compound; space group; system; theory; remark; result
Nb₂CN; Pmmn, #59; (0 1 0) slab, 8.8 Å thick film; GGA-PBEsol; -; E_vac − E_F 3.36 eV
WMoSe2Te2; P-6m2; S substituting for Se, 1 in 8; rev-vdW-DF2; -; "theoretical largest gap near E_F 0.646 eV; theoretical gap between the highest occupied and lowest unoccupied levels 0.646 eV"
BiSbSeTe₂; R3m, #160; Ge_Sb, on 1 of 7 sublattice sites; r2SCAN+rVV10; doubtful: it includes the strain energy of another functional's geometry; ΔE_sub 0.61 eV
SnSb₂Te₄; R3̄m, #166; 2D sheet, 1 monolayer; DFT-LDA; -; heat of formation -0.11 eV atom⁻¹